DFT results

Task: estimate the PBE+D4 result for a two-dimensional crystal of bismuth triselenide (Bi2Se3) (parallel-stacked bilayer with Se directly above non-interfacial Se).
Answer: binding energy of the two layers 0.382 J/m²

Task: estimate the PET-MAD-S 1.6+D3(BJ) (machine-learned potential) result for a sheet of Sc2SeTe2 (two layers, turned 180°, Te over Se).
Answer: binding energy of the two layers 0.218 J/m²

Task: estimate the PBE+D3(BJ) result for a two-dimensional crystal of molybdenum(IV) sulfide (MoS2) (bilayer, 180° twist, S on top of Mo).
Answer: binding energy of the two layers 0.502 J/m²

Q: What does r²SCAN give for a sheet of BiSbSe3 (two layers, turned 180°, Se over Bi) (remark: doubtful: it includes the strain energy of another functional's geometry)?
A: The binding energy of the two layers is 0.031 J/m².

Task: estimate the HSE03 result for a two-dimensional crystal of GeBi2SeTe3 (bilayer, 180° twist, Se on top of Bi) (remark: doubtful: it includes the strain energy of another functional's geometry).
Answer: binding energy of the two layers -0.020 J/m²

Q: What does SevenNet-l3i5+D3(BJ) (machine-learned potential) give for a two-dimensional crystal of indium monosulfide (InS) (bilayer, parallel stacking, S over In)?
A: The binding energy of the two layers is 0.252 J/m².

Task: estimate the DFT-LDA result for a sheet of SrPbPI (two layers, turned 180°, Pb over Sr).
Answer: binding energy of the two layers 0.202 J/m²

Q: What does r²SCAN+D3(BJ) give for a two-dimensional crystal of SnSSe (bilayer, parallel stacking, S over Se)?
A: The binding energy of the two layers is 0.168 J/m².

Q: What does SevenNet-l3i5+D3(BJ) (machine-learned potential) give for a two-dimensional crystal of In2TeSe (bilayer, 180° twist, Se on top of Te)?
A: The binding energy of the two layers is 0.162 J/m².

Task: estimate the SevenNet-l3i5+D3(BJ) (machine-learned potential) result for a two-dimensional crystal of nickel dibromide (NiBr2) (180°-twisted bilayer with Br directly above non-interfacial Br).
Answer: binding energy of the two layers 0.250 J/m²

Task: estimate the PBE+D3(BJ) result for a two-dimensional crystal of lead diiodide (PbI2) (parallel-stacked bilayer, I on top of I).
Answer: binding energy of the two layers 0.118 J/m²

Q: What does PBE+D3(BJ) give for a two-dimensional crystal of InGaTe2 (indium gallium telluride) (bilayer, 180° twist, Te on top of Te)?
A: The binding energy of the two layers is 0.183 J/m².

Q: What does DFT-LDA give for a two-dimensional crystal of hafnium disulphide (HfS2) (parallel-stacked bilayer, S on top of S)?
A: The binding energy of the two layers is 0.100 J/m².

Q: What does PBE+D3(BJ) give for a sheet of SnSe2 (two layers, turned 180°, Se over Se)?
A: The binding energy of the two layers is 0.198 J/m².

Q: What does PBE+D3(BJ) give for a two-dimensional crystal of zirconium(IV) sulfide (ZrS2) (bilayer, 180° twist, S on top of S)?
A: The binding energy of the two layers is 0.269 J/m².

Task: estimate the r²SCAN result for a sheet of Tl2O (two layers, turned 180°, Tl over Tl).
Answer: binding energy of the two layers 0.059 J/m²